DFT results

| Formula | Symmetry | System | experiment | Functional | Remark | Result |
|---|---|---|---|---|---|---|
| N3 Nb1 Ti1 Zr1 | No. 44 | uniaxially strained by -0.75% along [100] | - | GGA-PBE | - | lattice constant a 3.098 Å; b 4.435 Å; cell parameter along the c axis 9.466 Å; density ρ 6.997 g/cc; nearest-neighbor distance averaged over all atoms 2.174 Å; shortest Ti nearest-neighbour distance 2.122 Å |
| alpha-lithium metaaluminate | No. 166 | - | - | SevenNet-0 (machine-learned potential) | - | wavenumber of the lowest-lying optical phonon at the Brillouin zone centre (negative if imaginary) 227.0 1/cm |
| ZrTi3VN5 | I4mm | - | - | HSE | - | highest spin magnetic moment among all atomic sites 1.420 Bohr magnetons |
| chalcopyrite AgAlSe2 | I-42d | at 6 GPa | AgAlSe2 (chalcopyrite, I-42d) at ambient pressure: a = 5.968, c = 10.77 Å (298 K), density 5.07 g/cm³ (X-ray) | GGA-PBE | - | lattice constant a 5.888 Å; cell parameter along the c axis 10.64 Å; density ρ 5.272 g/cc; nearest-neighbor distance averaged over all atoms 2.419 Å; shortest Al nearest-neighbour distance 2.363 Å; longest Al–X distance (X = first-shell neighbor) 2.363 Å |
| Cu1 Fe1 O6 Sr2 | No. 225 | - | - | PET-OMat-S (machine-learned potential) | without LO-TO splitting | highest phonon wavenumber at q = 0 (without LO–TO splitting) 517 1/cm |
| Cu5 Mo2 Ti3 | No. 156 | pressurized to 10 GPa | - | r²SCAN | - | density of states within about 0.2 eV of the Fermi energy 0.866 states/eV per atom |
| Se6 Sn2 Ta1 | No. 164 | - | - | optB88-vdW | - | density of states within about 0.2 eV of the Fermi energy 0.305 states/eV per atom |
| Sn2SeTe | P-6m2 | - | - | GGA-PBE | - | heat of formation -0.30 eV/atom |